Computed values

When a sheet of NbSn2PtS8 (P2/m) (1 layer) is calculated with r2SCAN+D3(BJ), the average nearest-neighbor distance ⟨d_NN⟩ is 2.453 angstrom, the out-of-plane distance between the outermost atoms is 2.871 angstrom, the a-axis length is 6.309 angstrom and the length of lattice vector b is 7.151 angstrom.
When tetragonal Fe5PtPd3Ni(110) surface (P4mm) (3.7 Å film) is calculated with r2SCAN meta-GGA, the average nearest-neighbor distance ⟨d_NN⟩ is 2.520 angstrom, the extent of the slab's atomic coordinates along the surface normal is 1.912 angstrom and the minimum nearest-neighbour distance is 2.351 angstrom.
When the (10-10) surface of IrF3 (R-3c) (7.1 Å film) is calculated with r2SCAN meta-GGA, the average nearest-neighbor distance ⟨d_NN⟩ is 1.959 angstrom, the extent of the slab's atomic coordinates along the surface normal is 7.079 angstrom and the minimum nearest-neighbour distance is 1.869 angstrom.
We ran r2SCAN meta-GGA on tetragonal MgY2(110) surface (P4/mmm) (7.8 Å film) and found that its average nearest-neighbor distance ⟨d_NN⟩ is 3.262 angstrom, its extent of the slab's atomic coordinates along the surface normal is 5.314 angstrom and its minimum nearest-neighbour distance is 3.203 angstrom.